Simulation summary

YScIn₂N₄ (space group I4̄m2, no. 119) / LDA / orientationally averaged effective hole mass (harmonic average): 0.764 m_e
In3GaAl6As6Sb4 (space group C2) / PBEsol / V/N: 26.9 Å3/atom
VPtS3Se (space group P3m1), no spin / TM (remark: doubtful: it includes the strain energy of another functional's geometry) / energy relative to the solution obtained from ferromagnetic initial spins: 125.0 meV per V atom
Cd₃Zn₃SeTe₅ (space group P3m1, no. 156) / r²SCAN / formation energy from the elements: -0.56 eV atom⁻¹
UCoGa (space group P6̄2m, no. 189), +2.4% (0001) biaxial strain / r²SCAN (remark: doubtful) / density of states within about 0.2 eV of the Fermi energy: 0.653 states/eV per atom / spin polarization around the Fermi energy: 2.06 % / maximum local spin moment: 1.842 μ_B / E(ε) − E(0): 8.850 meV/atom / mean biaxial stress (tension positive): 3.600 GPa
HfNb2Pd15Si3 (space group Cmmm) / BEEF-vdW / density of states within about 0.4 eV of the Fermi energy: 0.649 states/eV per atom
MnBiO (space group R3̄m, no. 166) / GAM / density of states within about 0.2 eV of the Fermi energy: 0.614 states/eV per atom / maximum local spin moment: 4.210 μ_B
CoNi₁₂Ga₃ (space group P4/mmm, no. 123) / PBEsol / theoretical electronic band gap: 0.00 eV
CI₄ (space group I4̄2m, no. 121) / r2SCAN+D4 / theoretical min. direct gap: 1.361 eV
Sn3Ge2Si (space group P3m1) / r²SCAN / a-axis length: 4.298 Å / cell parameter along the c axis: 21.29 Å / ρ_calc: 5.164 g/cm^3 / average nearest-neighbour interatomic distance: 2.595 Å
C₄₈H₂₀Cl₄ (space group P1̄, no. 2), under 4 GPa pressure / LC-ωPBE / theoretical electronic band gap: 6.17 eV
CdZn₄S₂Se₃ (space group Imm2, no. 44) / r2SCAN0 / theoretical min. direct gap: 3.278 eV
Ta₂O₅ (space group Cmmm, no. 65), strained +3.6% in shear between [001] and [100] / HSE06 / theoretical electronic band gap: 3.66 eV; vs observed: unstrained Ta2O5 (phase not stated): band gap 4.0 eV (approximate)
TaB₁₂ (space group Fm3̄m, no. 225) / PBEsol / V/N: 7.5 Å3/atom
CoIn2TiO6 (space group R3), +2.25% biaxial strain in the (0001) plane / PBEsol / strain along the (0001) plane normal: -2.296 %
Ru₄IrCo (space group P3m1, no. 156), -0.8% strain applied along the [112̄0] axis / PET-OMat-S (machine-learned potential) / V/N: 13.4 Å3/atom